formula & symmetry & system & method & remark & result \\
\hline
Cd2 Pb1 Pt1 Sr1 & #107 & - & MACE-MPA-0 (machine-learned potential) & - & isotropic shear modulus μ (Hill approximation) 14.51 GPa; aggregate Young's modulus Y (VRH) 38.95 GPa; elastic constant C$_{11}$ 48.06 GPa; elastic constant C$_{12}$ 36.53 GPa; elastic constant C$_{13}$ 35.07 GPa; elastic constant C$_{33}$ 63.31 GPa \\
Cs1 H2 K1 Pd1 & #160 & - & PET-OMat-S (machine-learned potential) & without LO-TO splitting & highest Γ-point phonon frequency 1698 cm^-1 \\
Ag1 La5 & #123 & +1% biaxial strain in the (110) plane & DFT-HSE06 & - & volume 35 A^3/atom \\
Ca1 Ru1 Sn1 & #129 & - & LAK & - & formation energy -0.4 eV atom⁻¹ \\
La1 Mo2 N6 Y1 & #38 & -2.25% biaxial strain in the (010) plane & DFT-PBEsol & - & strain energy per atom 9.210 meV atom⁻¹; direction-averaged in-plane stress σ$_{ip}$ (positive for tension) -4.643 GPa \\
Fr2 Hg2 Li2 Se3 Te1 & #5 & - & DFT-r2SCAN & - & direction-averaged hole mass m$_h$ (harmonic mean) 0.476 m_e; highest Gamma-point phonon wavenumber of the calculated cell 293.4 cm^-1; energy of mixing ΔE$_{mix}$ (reference states: FrLiHgSe$_2$ and FrLiHgTe$_2$, both in space group I$\bar{4}$m2) 6.781 meV atom⁻¹ \\
S1 Se4 Sn1 Zn4 & #160 & - & DFT-r2SCAN & - & theoretical lowest direct band-gap energy E$_{dir}$ 0.931 eV \\
Cs1 Ga1 Te2 & #15 & - & MACE-MPA-0 (machine-learned potential) & - & volume 44 A^3/atom \\
Al4C2SSe & I-4 & +5.4% shear strain between [100] and [001] & TM & - & theoretical lowest direct band-gap energy E$_{dir}$ 1.272 eV \\
Ag2 Be1 Ge1 S4 & #82 & - & r2SCAN+D3(BJ)-ATM & doubtful & direction-averaged hole mass m$_h$ (harmonic mean) 0.693 m_e \\
As3 P1 Sc4 & #65 & -3% uniaxial strain along [010] & DFT-r2SCAN & - & a 7.727 Å; b-axis length 10.55 Å; lattice constant c 3.858 Å; mass density 4.600 g/cc; average nearest-neighbor distance 2.631 Å; shortest bond length from As to its first coordination sphere 2.638 Å \\
C5 Si3 Zr2 & #119 & - & MACE-MPA-0 (machine-learned potential) & without LO-TO splitting & highest Γ-point phonon frequency 697 cm^-1 \\
B1 Co1 & #62 & -3% biaxial strain in the (010) plane & HSEsol & - & DOS within ~0.2 eV of E$_F$ 0.036 states/eV per atom; strain energy per atom 26.60 meV atom⁻¹; direction-averaged in-plane stress σ$_{ip}$ (positive for tension) -20.32 GPa \\
Au2 Ga1 Pb1 Zn1 & #156 & - & PET-MAD-S 1.6 (machine-learned potential) & doubtful: it relaxed to a cell whose proportions differ from the given one's by over 8% & lowest ω$_{opt}$(Γ) (< 0 if imaginary) 26.58 cm^-1 \\
Br4 Cl1 Cs2 O1 Ta1 & #107 & - & DFT (LDA) & - & volume 29 A^3/atom \\
As4 Ga7 N3 & #146 & - & PET-OMat-S (machine-learned potential) & - & elastic constant C$_{44}$ 48.05 GPa; Poisson's ratio from the Hill-averaged bulk and shear moduli 0.239; calculated Vickers hardness (empirical relation) 8.406 GPa; aggregate compressional wave velocity V$_P$ 5.398 km s⁻¹; speed of sound (shear waves, polycrystal) 3.160 km s⁻¹; θ$_D$ from the mean sound velocity 400.6 K \\
Ag2 Cl6 Cs1 Rh1 & #148 & - & DD-RSH-CAM & - & theoretical E$_{gap}$ 5.3 eV \\
Ge2 Pb1 Si2 & #8 & - & PET-MAD-S 1.6 (machine-learned potential) & - & bulk elastic modulus 63 GPa \\
B2 PdAl & - & +2.25% shear strain between [110] and [001] & DFT-PBEsol & - & theoretical E$_{gap}$ 0.0 eV \\
Al4 As4 Cd1 S1 & #160 & +0.5% biaxial strain in the (10-10) plane & DFT-PBEsol & without LO-TO splitting & highest Γ-point phonon frequency 442 cm^-1 \\
Ba3 S2 Se4 Sr3 & #5 & - & DFT-PBEsol & - & volume 31 A^3/atom \\
CsLi2SeCl & I4mm & - & HSE06+BSE & - & ground-state direct-exciton binding energy 0.715 eV; BSE refractive index at 589 nm 2.052 \\
Cl1 F2 K3 & #164 & - & DFT-PBEsol & - & lowest ω$_{opt}$(Γ) (< 0 if imaginary) 82.36 cm^-1; orientationally averaged electronic relative permittivity ε$_r$,∞ 2.203; n$_∞$ (orientational average) 1.484; birefringence (n$_e$ − n$_o$) -0.005 \\
Br1 Ca2 Cl7 & #1 & - & DFT-r2SCAN & - & mass density 2.478 g/cc; average nearest-neighbor distance 2.487 Å; a 5.269 Å; b-axis length 7.622 Å; lattice constant c 7.745 Å; mean Cl NN distance 2.410 Å \\